First-principles data

At the r2SCAN meta-GGA level, Ca2 Mg1 S3 [P-3m1] shows a hole effective mass (harmonic mean over directions) of 0.564 mₑ, a Hill-averaged shear modulus G_H of 43.48 GPa, a VRH Young's modulus of 107.2 GPa, a C11 of 120.5 GPa and a C12 of 39.62 GPa.

At the r2SCAN+D3(BJ) level, lutetium sulfide (Lu2S3) [R-3m] shows a hole effective mass (harmonic mean over directions) of 0.781 mₑ and a median optical excitation energy of 6.167 eV.

According to BEEF-vdW, Cl2 Rb1 [I4/mmm] (ε_biax = -1.5% in the (110) plane) has a hole effective mass (harmonic mean over directions) of 2.135 mₑ.

According to r2SCAN meta-GGA, WMoO6 [R3m] (-1.5% biaxial strain in the (0001) plane) (remark: doubtful) has a hole effective mass (harmonic mean over directions) of 1.639 mₑ.

According to DFT (PBEsol), sodium selenate (Na2SeO4) [Cmcm] ([010] axis strained uniaxially by -0.75%) has a hole effective mass (harmonic mean over directions) of 3.241 mₑ, a total energy per atom referenced to zero strain of 0.240 meV atom⁻¹ and a tension-positive uniaxial stress of -0.486 GPa.

According to r2SCAN+rVV10, C16H11ClO [P1] ([010] axis strained uniaxially by +1.5%) has a hole effective mass (harmonic mean over directions) of 2.682 mₑ, a total energy per atom referenced to zero strain of 0.054 meV atom⁻¹ and a tension-positive uniaxial stress of 0.125 GPa.

At the SG4 level, B1 O2 Se1 Y1 [Cmc2_1] ([010] axis strained uniaxially by -1.2%) (remark: doubtful) shows a hole effective mass (harmonic mean over directions) of 0.681 mₑ.

According to TASK, lithium nitride (Li3N) [P6/mmm] ((0001) biaxial strain, ε_∥ = +2.4%, ε_⊥ = 0) has a hole effective mass (harmonic mean over directions) of 1.438 mₑ.

At the DFT (PBEsol) level, Cd1 Pb3 Se2 Te2 [R-3m] shows a hole effective mass (harmonic mean over directions) of 0.399 mₑ.

At the DFT (PBEsol) level, K1 La1 O6 Sn2 [P4/mmm] ([100] axis strained uniaxially by -1.2%) (remark: doubtful) shows a hole effective mass (harmonic mean over directions) of 1.972 mₑ.

At the MS0 level, C12H8N2O4 [P-1] (at 1 GPa) shows a hole effective mass (harmonic mean over directions) of 3.887 mₑ.

At the mBJ level, Ba3 Hf2 O9 Sn1 [P4/mmm] (at p = 1.5 GPa) shows a hole effective mass (harmonic mean over directions) of 1.957 mₑ.